Calculated properties

Formula; Space group; Functional; Remark; Net magnetic moment [μB per atom]
triclinic Sr2CoTcO6; P-1; r2SCAN+U; the magnetic order is undecided; 0.20
tetragonal Rb2MnBrCl4; P4/mmm; r2SCAN+U+rVV10; -; 0.00
trigonal NaScTe2; P-3m1; r²SCAN; -; 0.00
ThV2O6; C2/m; r²SCAN; -; 0.00
hexagonal Nb2VAlB8; P6/mmm; r²SCAN; -; 0.00
hexagonal Pa2VRe3; P6_3/mmc; r²SCAN; -; 0.00
monoclinic Na2Ag5F8; C2/m; r²SCAN; -; 0.00
cubic TaV3Re4; Im-3m; r²SCAN; -; 0.00
FeCN2; P63/mmc; r2SCAN+rVV10; -; 0.00
triclinic ordered B2Te0.5Se2.5; P1; r2SCAN+rVV10; -; 0.00
CaMnIrO6; P312; r2SCAN+U; -; 0.00
YFeNiGeSi; Imm2; r²SCAN; -; 0.00